First-principles data

HSE06 hybrid DFT predicts that Cu substituting for In in bixbyite In2O3 (S6-symmetric In site, charge +2) has an on-site force constant of Cu (softest direction) of 23.0 eV/Å², an on-site force constant of Cu (intermediate direction) of 25.6 eV/Å² and an on-site force constant of Cu (stiffest direction) of 25.6 eV/Å².
r2SCAN meta-GGA predicts that Cu on Ga's site in wurtzite GaN (P63mc) (charge -1, 1 unpaired electron) has an on-site force constant of Cu (softest direction) of 6.8 eV/Å², an on-site force constant of Cu (intermediate direction) of 7.4 eV/Å² and an on-site force constant of Cu (stiffest direction) of 11.7 eV/Å².